intermetallic YTaMo₂W₂ (space group Imm2, no. 44) by PW91 (remark: doubtful: it includes the strain energy of another functional's geometry) -> energy of mixing from YTaW4 and YTaMo4 in the F-43m structure 2.572 meV/atom
(001)-oriented intermetallic VPtNi surface (space group C2/c, no. 15), 4.3 Å film by DFT (PBEsol) -> mean distance to the nearest neighbour 2.431 Å, distance between the film's outermost nuclei 2.144 Å, shortest distance between two atoms 2.409 Å
VO2, (100) film, about 9 Å thick by DFT (PBE) -> density of states within about 0.2 eV of the Fermi level 0.372 states/eV per atom, spin polarisation near the Fermi level 99.49 %, largest spin moment on one atom 1.584 μB
BiSbSeTe₂ (space group R3m, no. 160), two-dimensional structure, 2 layers by revPBE+D3 (remark: doubtful) -> ionization energy 5.18 eV
3R-tungsten disulphide (space group R3m, no. 160), two-dimensional structure, 2 layers by DFT-LDA -> theoretical smallest direct gap 1.817 eV; vs observed: bulk WS2 (3R, R3m): smallest direct gap = 2.06 eV (77 K, A exciton transition energy, exciton binding not added)
In₂GaSc₂AlN₆ (space group Cm, no. 8) by DFT (PBE) -> density 5.037 g/cm³, mean distance to the nearest neighbour 2.004 Å, lattice constant a 5.943 Å, lattice constant b 10.33 Å, lattice constant c 5.372 Å, β of the conventional cell 90.13 °
MgZn2S2Se (space group P3m1), (11-20) surface, 4.0 Å film by PW91 -> ionization energy 6.07 eV
mattagamite (cobalt ditelluride), Cu dopant on a Co site (Cu_{Co}), 1 in 8 by DFT (PBE) (remark: doubtful) -> net spin moment of the cell 0.001 μB
MgCd3Zn4Se8 (space group P3m1) by revPBE+D3(BJ) -> hole mass (harmonic mean over directions) 0.273 m_e
intermetallic NbW₂Mo₃ (space group C2/m, no. 12) by MACE-MPA-0 (machine-learned potential) (remark: without LO-TO splitting) -> highest zone-center phonon 252 cm⁻¹
Sn₄PbGeTe₆ (space group C2/m, no. 12) by PET-OMat-S (machine-learned potential) -> transverse speed of sound in a polycrystal 1.811 km/s, elastic Debye temperature 188.0 K
Ti2Zn3Rh3 (space group Fmmm) by DFT (PBE) -> volume 14.4 Å³ per atom